Computed values

| Compound | Space group | Functional | Field gradient Vzz (Ca) [×10²¹ V/m²] | Field gradient's asymmetry (Ca) | Quadrupole coupling size (Ca) [MHz] | Highest NQR line (Ca) [MHz] | Field gradient Vzz (Ni) [×10²¹ V/m²] | Field gradient's asymmetry (Ni) |
|---|---|---|---|---|---|---|---|---|
| orthorhombic CaNi2FeP3O12 | Imma | r2SCAN+U | 2.02 | 0.94 | 2.00 | 0.387 | 0.39 | 0.73 |